Calculated properties

SiCl-elimination step cyclo[C(CH₃)(SiCl)CHCHCHCH]* → (MeCp)* + SiCl* on an Si-terminated HfSi(210) slab (cell axes ordered b < c < a); optB88-vdW//rev-vdW-DF2 (remark: not checked against measurements); energy of reaction with all species adsorbed separately: -0.42 eV
the reaction Al(Me-amd)Cl2* → Al(Me-amd)Cl* + Cl* on Al-terminated NiAl(100), Me-amd: N,N'-dimethylacetamidinate; RPBE//rev-vdW-DF2 (remark: this method puts whole depositions too far uphill); energy of reaction with all species adsorbed separately: -0.25 eV
hydroxylated α-cristobalite SiO₂(101) (single silanols, 4.9 OH/nm²), reaction O-InMe2* + MeNH2 → O-InMe(NHMe)* + CH4 (co-reactant's ligand exchange; following O-H* + InMe3 → O-InMe2* + CH4; the grafted In is bonded to one O and one OH of the surface), A_cell = 1.63 nm²; rev-vdW-DF2//r²SCAN+rVV10 (remark: not checked against measurements); energy of reaction ΔE_r at the most favourable site studied (reactants and products both separated): -0.62 eV
Ta(110) with 4.9×10¹⁴ cm⁻² Cl adsorbed on the terrace, etch step *TaO + *Cl → TaOCl(g) (the Ta is an adatom, and takes Cl from the terrace), 1.23 nm² slab cell; RPBE//r²SCAN+rVV10 (remark: not checked against measurements; its electronic state is in doubt); reaction energy with the product kept adsorbed in its lowest-energy geometry found: -0.42 eV
decomposition CH₂CCHCC* → CH₂CCH* + C2* on CuAl(001) in its η2 phase (Al/Cu-terminated, axes b < c < a); RPBE//rev-vdW-DF2 (remark: not checked against measurements); energy of reaction with all species adsorbed separately: 0.87 eV
Si(100)-(2×1), with one Cl on each dimer atom, etch step (*Si)2(*SiCl)SiCl + Cl(g) → Si-Cl-Si, with the radical bridging the two atoms whose bond has parted (Cl• breaking the Si-Si dimer bond; doped with As; As in place of a subsurface Si, two bonds from the site), 1.18 nm² cell; RPBE//r²SCAN+rVV10 (remark: not checked against measurements; a state is metallic, and so sensitive to the k-mesh; for very heavy doping, and the dopant's effect is uncertain by about 0.1 eV; without the halogen atom's spin-orbit coupling); reaction energy from separated reactants to product: -0.47 eV
elementary step *SiI₂CH₃ → *SiICH₃ + *I over Sc/Si-terminated ScSi(010) (lattice parameters ordered c < a < b); RPBE//rev-vdW-DF2 (remark: not checked against measurements); energy of reaction with all species adsorbed separately: 0.63 eV
amorphous SiOC (9 at.% C, no H, modeled as Si₄₂C₁₀O₆₄), reaction Si-O + H2S → Si-SH + H-O of one molecule with one Si-O bond, at one 1.67 Å bond selected for low transition-state and product energies, attacked Si coordinated by 4 O, leaving O by 2 Si, Si–O–Si angle 133°; r²SCAN on r²SCAN+rVV10 geometries (remark: the same calculation in r2SCAN+rVV10 missed its lab check on reaction energies; the glass is a bond-switching model); energy change on reaction, starting from the free gas and the gas-free glass (negative when favoured): -0.63 eV